crystal & symmetry & system & method & remark & ²⁹Si Fermi contact term [MHz] & b(²⁹Si) (A∥ = a + 2b) [MHz] \\
\hline
Si & - & gold interstitial defect (Au$_{i}$), charge 0, spin 1/2, about Td symmetry, nucleus: Si with 4 Si at 2.34 to 2.35 Å, 4.83 Å from the atom with the most spin, mean of 4 alike & PBEsol on HSE06 geometries & this charge is never the stable one; probably depends on the cell's size; the isotropic part lacks core polarization & -60.5 & -3.10 \\
4H-SiC & - & silicon-site boron neighboring a hydrogen interstitial defect (B$_{Si}$–H$_{i}$), 4H polytype, charge -1, spin 1/2, on the hexagonal site of Si, about C3v symmetry, nucleus: Si with 4 C at 1.87 to 1.91 Å, 2.55 Å from the atom with the most spin, mean of 3 alike & PBEsol on HSE06 geometries & the isotropic part lacks core polarization & -27.1 & -1.76 \\
alpha-quartz SiO$_2$ & P3$_2$21 & silicon-site boron neighboring silicon-site carbon (BSi–CSi), charge 0, spin 1/2, about C1 symmetry, nucleus: Si with 4 O at 1.61 to 1.62 Å, 4.08 Å from the atom with the most spin & HSE & the isotropic part lacks core polarization & -3.65 & -0.69 \\